| formula | system | functional | remark | result |
|---|---|---|---|---|
| 5-layer stack of WSe2 in AbA CaC AcA BaB AbA stacking | bottom-up stacking notation, uppercase anions | r2SCAN+rVV10 | not checked against measurements | E_CBM(0.53 Γ→K) − E_vac (top side) -3.803 eV; contribution of layer 1 from the bottom to the conduction band minimum 4 %; contribution of layer 2 from the bottom to the conduction band minimum 16 %; contribution of layer 3 from the bottom to the conduction band minimum 27 %; contribution of layer 4 from the bottom to the conduction band minimum 35 %; contribution of layer 5 from the bottom to the conduction band minimum 17 % |
| AbA/BaB/AcA/CbC/BcB-stacked 5-layer WS2 | bottom-up stacking notation, uppercase anions | r2SCAN+rVV10 | not checked against measurements | E_CBM(0.53 Γ→K) − E_vac (top side) -4.147 eV; contribution of layer 1 from the bottom to the conduction band minimum 23 %; contribution of layer 2 from the bottom to the conduction band minimum 43 %; contribution of layer 3 from the bottom to the conduction band minimum 23 %; contribution of layer 4 from the bottom to the conduction band minimum 9 %; contribution of layer 5 from the bottom to the conduction band minimum 2 % |
| 5-layer stack of InSe in AbbA CaaC AbbA CaaC AbbA stacking | bottom-up stacking notation, uppercase anions | HSE06 on r2SCAN+rVV10 geometries | not checked against measurements | energy of the conduction band bottom at the zone centre with the top-side vacuum level set to zero -4.448 eV; contribution of layer 1 from the bottom to the conduction band minimum 13 %; contribution of layer 2 from the bottom to the conduction band minimum 23 %; contribution of layer 3 from the bottom to the conduction band minimum 28 %; contribution of layer 4 from the bottom to the conduction band minimum 23 %; contribution of layer 5 from the bottom to the conduction band minimum 13 % |
| a 5-layer stack of MoS2 in AbA CaC AbA BcB CbC stacking | sites lettered from the bottom, anions in capitals | HSE06 on r2SCAN+rVV10 geometries | not checked against measurements | energy of the conduction band bottom at K with the top-side vacuum level set to zero -4.321 eV; contribution of layer 1 from the bottom to the conduction band minimum 0.00 %; contribution of layer 2 from the bottom to the conduction band minimum 100 %; contribution of layer 3 from the bottom to the conduction band minimum 0.00 %; contribution of layer 4 from the bottom to the conduction band minimum 0.00 %; contribution of layer 5 from the bottom to the conduction band minimum 0.00 % |
| 5-layer stack of BN in Ab Ca Ab Ca Ac stacking | bottom-up stacking notation, uppercase anions | r2SCAN+rVV10 | not checked against measurements | E_CBM(M) − E_vac (top side) -1.183 eV; contribution of layer 1 from the bottom to the conduction band minimum 6 %; contribution of layer 2 from the bottom to the conduction band minimum 17 %; contribution of layer 3 from the bottom to the conduction band minimum 48 %; contribution of layer 4 from the bottom to the conduction band minimum 23 %; contribution of layer 5 from the bottom to the conduction band minimum 6 % |
| multilayer MoSe2 with 5 layers in AbA-CaC-AbA-CaC-AbA registry | bottom-up stacking notation, uppercase anions | r2SCAN+rVV10 | not checked against measurements | E_CBM(0.56 Γ→K) − E_vac (top side) -4.154 eV; contribution of layer 1 from the bottom to the conduction band minimum 8 %; contribution of layer 2 from the bottom to the conduction band minimum 28 %; contribution of layer 3 from the bottom to the conduction band minimum 29 %; contribution of layer 4 from the bottom to the conduction band minimum 28 %; contribution of layer 5 from the bottom to the conduction band minimum 8 % |